Crystal, Case, Theory, Remark, "Segregation energy from the Al lattice interior, most stable bulk site as reference (negative = stable segregation) [eV]"
Cu diffusion along the Σ11 (332)[1-10] symmetric tilt grain boundary in fcc Al, -, r2SCAN, this method missed its lab check, -0.46
Mg diffusion along the Al(111)/Ti-terminated TiN(111) coincidence interface, "13:12 coincidence cell, rotation angle 16.1°, TiN strained by -1.7% and -1.7%", RPBE, the same calculation in r2SCAN missed its lab check; an idealized interface, -0.15